Computed values

transition-state theory on r2SCAN+rVV10 (no better than guessing on published processes) predicts that the initial uptake of (benzene)(1,3-cyclohexadiene)ruthenium with no inhibitor on pristine Ru(0001) compared to a-SiO$_{2}$ with a surface OH density of 4.1 per nm² (precursor partial pressure 10 Pa) (remark: this method missed its lab check on sticking probabilities; first steps on ideal surfaces, not a film's selectivity; one patch of a glass that a learned potential made; the limits are for a further step that takes 1 s or no time; the slab has a lower form; this approach missed its lab check on selectivity; uptake on Ru(0001) may be too high; uptake on SiO2 may be too low) has a lower estimate of log10 of the relative uptake rate, Ru(0001) vs. SiO$_{2}$, at T = 150 °C of 1.6, a lower estimate of log10 of the relative uptake rate, Ru(0001) vs. SiO$_{2}$, at T = 250 °C of 2.3, a lower estimate of log10 of the relative uptake rate, Ru(0001) vs. SiO$_{2}$, at T = 350 °C of 2.8, an orders of magnitude by which uptake on Ru(0001) is faster than on SiO$_{2}$ at 150 °C, upper limit of 4.2, an orders of magnitude by which uptake on Ru(0001) is faster than on SiO$_{2}$ at 250 °C, upper limit of 7.1 and an orders of magnitude by which uptake on Ru(0001) is faster than on SiO$_{2}$ at 350 °C, upper limit of 9.0.